AlAs2Ga7N6 (P3m1), Si_Ga center (site 4 of 7), substituted fraction x = 1/21 | GGA-PBEsol | N(E) within ~0.4 eV of EF: 0.153 states/eV per atom
SiTi (Cmmm), neutral V_Si center, simulation box of 32 atoms | GGA-PBEsol | N(E) within ~0.4 eV of EF: 0.661 states/eV per atom
InMgPt2 (I4/mmm), neutral Pt_Mg center, simulation box of 32 atoms | r²SCAN | N(E) within ~0.4 eV of EF: 0.267 states/eV per atom
InLa4Rh (C2/c), Hg_In center, substituted fraction x = 1/4 | optB88-vdW | N(E) within ~0.4 eV of EF: 1.107 states/eV per atom
Y2Au2Zn2Hg (C2/m) | HSE12 | N(E) within ~0.4 eV of EF: 0.368 states/eV per atom | energy relative to the composition-weighted average of Y2Au2Zn3 and Y2Au2Hg3 in their C2/m forms: -17.02 meV/atom
MoRu3Ni4 (Cm) | HSE | N(E) within ~0.4 eV of EF: 0.750 states/eV per atom
Mo7Ti (R-3m) | HSEsol | N(E) within ~0.4 eV of EF: 0.405 states/eV per atom
FeNi3Pt4 (P4mm) | r²SCAN | N(E) within ~0.4 eV of EF: 0.902 states/eV per atom | spin polarization near EF: -53.47 % | maximum local spin moment: 3.382 μ_B
Ga4NP2Sb (P3m1), neutral Ga vacancy (next to 3 P), 32-atom cell | HSE | N(E) within ~0.4 eV of EF: 0.113 states/eV per atom
AgAu4Cu2Sn5 (P3m1), neutral Ag_Sn center (site 5 of 5), simulation box of 36 atoms | HSE | N(E) within ~0.4 eV of EF: 0.312 states/eV per atom
C4O3Zr8 (C2/m), neutral V_O center (site 1 of 2), simulation box of 30 atoms | DFT-LDA | N(E) within ~0.4 eV of EF: 0.344 states/eV per atom
ordered In0.6Al0.4As (C2/m) | DFT-LDA | N(E) within ~0.4 eV of EF: 0.473 states/eV per atom
Si8Ti3W (C222), neutral V_Si center (next to 5 Si, 3 Ti and 2 W), simulation box of 24 atoms | GAM | N(E) within ~0.4 eV of EF: 0.415 states/eV per atom
HfIr2Mn (Fm-3m), neutral V_Hf center, simulation box of 32 atoms | r²SCAN | N(E) within ~0.4 eV of EF: 0.415 states/eV per atom | spin polarization near EF: 53.43 % | net magnetic moment of the simulation cell (spin only): 37.74 μ_B | maximum local spin moment: 4.130 μ_B
Cu5Mg (P6/mmm), neutral V_Cu center (8-fold site), simulation box of 36 atoms | TM | N(E) within ~0.4 eV of EF: 0.351 states/eV per atom
InNY2 (R-3m), P_N center, substituted fraction x = 1/7 | HSE | N(E) within ~0.4 eV of EF: 0.411 states/eV per atom
AlNi2O4 (I4_1/amd), neutral V_Ni center, simulation box of 28 atoms | HSE | N(E) within ~0.4 eV of EF: 0.034 states/eV per atom | spin polarization near EF: 97.64 % | net magnetic moment of the simulation cell (spin only): 8 μ_B | maximum local spin moment: 1.723 μ_B
LiTi3O6 (R3) | mBEEF | N(E) within ~0.4 eV of EF: 0.361 states/eV per atom | spin polarization near EF: 48.83 % | maximum local spin moment: 0.417 μ_B
AgPdPt2Sc4 (R-3m), neutral V_Sc center (8-fold site), simulation box of 32 atoms | GGA-PBEsol | N(E) within ~0.4 eV of EF: 0.665 states/eV per atom
Ba2CoAgN (P4/mmm) | HSE | N(E) within ~0.4 eV of EF: 0.408 states/eV per atom
Al6CoCu2Ir (P3m1), neutral Cu_Co center, simulation box of 40 atoms | r²SCAN | N(E) within ~0.4 eV of EF: 0.224 states/eV per atom
β-CuPd | HSE | N(E) within ~0.4 eV of EF: 0.373 states/eV per atom
scheelite-type KO4Ru, Cs_K center, substituted fraction x = 1/4 | GGA-PBEsol | N(E) within ~0.4 eV of EF: 0.597 states/eV per atom | spin polarization near EF: 43.84 % | net magnetic moment of the simulation cell (spin only): 3.994 μ_B | maximum local spin moment: 0.411 μ_B
C4CoNb3 (Pm-3m) | r2SCAN+rVV10 | N(E) within ~0.4 eV of EF: 0.342 states/eV per atom | spin polarization near EF: 13.19 % | maximum local spin moment: 1.261 μ_B